Calculated properties

formula  symmetry  case  functional  remark  result
cleavage of the Si–N bond of the silicon nitride cluster model Si(NH₂)₂(OH)-NHSiH₃ by HF in aqueous solution  -  no extra explicit waters, [etchant] = 1 mol/L, by an associative mechanism  ωB97M-V/SMD//B3LYP-D4  this method missed its lab check; probably overstates the barrier, as another protonated group would leave first; ωB97M-V's Si-N barriers are far below those from measured etch rates  Δ‡G at 25 °C (greatest increase from the reactants or any preceding local minimum) 116.7 kJ/mol; lg(k/s⁻¹) per bond from Eyring theory at 25 °C and c(etchant) = 1 mol/L -7.6; log_10 of the second-order transition-state theory rate constant per bond in M⁻¹ s⁻¹ (25 °C, dilute limit) 5.3
amorphous multicomponent oxide with In, Ga and Zn cations in a mole ratio of 1:4:1  -  Ga atom (bonded to 4 O; 3.77 Å from the defect) at interstitial H (charge -1; as a hydroxyl; nearest metals Zn at 2.4 Å, Ga at 2.4 Å, Ga at 2.4 Å, Ga at 2.5 Å and Ga at 2.7 Å)  DFT-r2SCAN  such values missed their lab check; a learned potential made the glass; metals trap two of the electrons, and in HSE06 such forms are almost never as stable as charge +1; includes a lasting rearrangement of the glass  ⁷¹Ga QCC (C_Q) -10.8 MHz; asymmetry parameter η of the electric field gradient tensor 0.42
hydroxylated (001) surface of monoclinic HfO₂ with 7.6 bridging OH groups per nm²  -  surface Hf atom (bonded to 7 O; 1.3 Å below the adsorbate-free surface's top heavy atom) beside reacted XeF2 (split into Xe (with no bond to the surface) and 2 × F (on Hf)), θ = 0.95 nm⁻²  PBEsol ΔSCF on r2SCAN+rVV10 geometries  its lab check passed, but had no case like this; its calibration, in a metal, may not carry over; other products may be lower; less sure for a transition metal in a compound  binding energy Eb of the hafnium 4f7/2 level with respect to the vacuum level of the surface without adsorbates (calibrated to one measured line) 21.32 eV
Si(CH₃)₃* fragmentation step giving Si(CH₃)₂* + CH₃* on an Co(0001) slab  -  -  optB88-vdW//rev-vdW-DF2  the same calculation in rev-vdW-DF2 missed its lab check  Ea from the adsorbed reactant 0.47 eV
SiO₂(101) (α-cristobalite, 4.9 single silanols/nm²)  -  band of the antisymmetric C-H stretch of CH3 bonded to N (the higher in wavenumber of 2 such; 2 modes per cell) at the reacting site before the step O-Hf(C5H5)(NMe2)(OH)* + H2O → O-Hf(C5H5)(OH)2* + HNMe2 (earlier: HfCp(NMe2)3 binds at O-H and loses NMe2 as HNMe2, then H2O replaces the grafted group's NMe2 with OH, releasing HNMe2), A_cell = 1.6 nm²  rev-vdW-DF2  not checked against measurements  absolute IR intensity A per cell (E-field perpendicular to the surface) 1.9 km/mol
a-La₂Hf₂O₇  -  reaction La-O + NH3 → La-NH2 + H-O of one molecule with one La-O bond, for cleavage of one typical La–O bond of length 2.55 Å, La center bound to 8 O, departing O bound to 1 Hf and 3 La, angles at O of 101°, 111° and 115° to the bond  PBE0-D3(BJ) on r2SCAN+rVV10 geometries  the same calculation in r2SCAN+rVV10 missed its lab check on reaction energies; a learned potential made the glass; other bonds change too; the search is unsure in glasses with a metal; the attacked bond doesn't fully break; includes a lasting rearrangement of the glass  product-state energy with the free molecule plus empty glass as the zero of energy (negative = more stable) 1.05 eV
4H-SiC  P6₃mc  Mg–Ti complex (Mg_Si–Ti_Si), 4H polytype, charge 0, spin 1, on the quasi-cubic site of Si and the quasi-cubic site of Si, about C1 symmetry, nucleus: Si with 4 C at 1.85 to 1.88 Å, 1.85 Å from the atom with the most spin  r2SCAN on HSE06 geometries  the ground state is unsure  local spin population from Voronoi analysis -0.001 electrons
(0001) surface of ruthenium with every fcc hollow occupied by one hydrogen atom  -  surface Ru atom (bonded to 2 H and 9 Ru, and to Si of the adsorbate; 0.1 Å above the adsorbate-free surface's top heavy atom; one of 2 alike) beside intact adsorbed SiCl2, θ = 0.99 nm⁻²  r2SCAN ΔSCF on r2SCAN+rVV10 geometries  its lab check passed, but had no case like this; a bond of the surface opens  Ru 3d5/2 core-level binding energy (CLBE, Fermi-level reference, aligned to one measured peak) 279.80 eV; Ru 3d5/2 core-level shift with respect to the substrate line -0.20 eV; ΔBE_initial(Ru 3d5/2) vs. substrate peak -0.28 eV; ΔBE_final(Ru 3d5/2) vs. substrate peak 0.08 eV